Simulation summary

1. monoclinic Zr3Nb4N7 (Cm, monoclinic), neutral zirconium vacancy (site 1 of 3), 42-atom host supercell: r2SCAN+SOC mean density of states in a window of roughly ±0.4 eV centred on EF 0.228 states/eV per atom
2. UPd2Ge2 (I4/mmm), (100) surface, 6.1 Å film: DFT-r2SCAN (remark: not the ground state) mean density of states in a window of roughly ±0.2 eV centred on EF 0.724 states/eV per atom, spin polarisation in the vicinity of the Fermi level 26.58 %, max. atomic spin moment ms 2.847 μB
3. cubic TaPtAl (F-43m, cubic), neutral aluminum on the platinum site, 24-atom host supercell: M08-HX calculated max. energy gap near EF 1.354 eV, calculated occupied-unoccupied gap 0.000 eV
4. rhombohedral ZnGa4As4S (R3m, rhombohedral): MACE-MPA-0 (machine-learned potential) B0 66 GPa
5. monoclinic K2TiBr4I2 (C2/m, monoclinic), scandium-for-titanium substitution, on 1 of 4 sublattice sites: DFT-r2SCAN a 13.35 Å, b 7.515 Å, c-axis length 7.707 Å, mean distance between the dopant and its 6 nearest neighbours 2.728 Å, volume change per atom 0.126 %
6. orthorhombic Mg3GaSn4 (Pmmm, orthorhombic): DFT (LDA) mean density of states in a window of roughly ±0.4 eV centred on EF 0.430 states/eV per atom
7. tetragonal ZrFe4Si2(100) slab (P4_2/mnm, tetragonal), 3.4 Å thick film: DFT-r2SCAN magnetic moment per atom 1.25 μB/atom
8. trigonal Mg3Y3Ir2Zn (P31m, trigonal), neutral zinc interstitial, supercell size: 27 atoms, reference: pure elements: PET-OMat-S (machine-learned potential) ΔEf 1.75 eV